Computed values

Q: What does r²SCAN give for an O atom (bonded to 3 In; 3.63 Å from the defect) at interstitial H (charge -1; as a hydroxyl; nearest metals In at 2.5 Å, Ga at 2.6 Å, In at 2.6 Å, In at 2.7 Å and In at 3.3 Å) in a-InGaO (In:Ga = 2:1) (remark: such values missed their lab check; a learned potential made the glass; metals trap two of the electrons, and in HSE06 such forms are almost never as stable as charge +1)?
A: The quadrupole coupling C_Q of ¹⁷O is 5.50 MHz and the field-gradient asymmetry η is 0.26.